Computed values

According to DFT (r2SCAN), Ge3C in Cm, #8 has a computed gap between filled and empty levels of 0.000 eV.

At the PBE+D3(BJ) level, hafnium tin selenide (HfSnSe4) in C2/m, #12 shows a mean spacing of the layers of 6.013 Å.

At the WC level, the (010) facet of intermetallic Nb2WMo in Cmmm, #65 (4.5 Å slab) shows a density of states within about 0.2 eV of the Fermi level of 1.076 states/eV per atom.

At the MACE-MPA-0 (machine-learned potential) level, germanium replacing arsenic in InAlAsSb in R3m, #160 (sublattice concentration 1/7) shows a substitution energy of 0.82 eV.

At the HSE06@PBE level, the (010) surface of BaSnS2 in P21/c (12.5 Å film) shows a computed band gap of 2.65 eV. Experiment gives bulk BaSnS2 (monoclinic, P21/c) a band gap of 2.4 eV.

At the PET-OMAD-S (machine-learned potential) level, PbSiGe2 in I-42d, #122 shows a formation energy of 0.17 eV per atom.

At the DFT-PBE level, the (001) facet of niobium telluride (Nb5Te4) in I4/m, #87 (5.4 Å slab) (remark: doubtful: it includes the strain energy of another functional's geometry) shows a surface energy of 0.99 J/m².

At the DFT-PBEsol level, the (100) facet of titanium niobium oxide (TiNbO4) in I-4m2, #119 (3.9 Å slab) (remark: doubtful) shows a magnetic moment of 0.00 μB per atom.